Computed values

Q: What does HSE12s give for VCrB4 (Pmma)?
A: The theoretical band gap is 0.00 eV.

Task: estimate the TASK result for ZnIn3AsSe4 (P1).
Answer: theoretical band gap 2.02 eV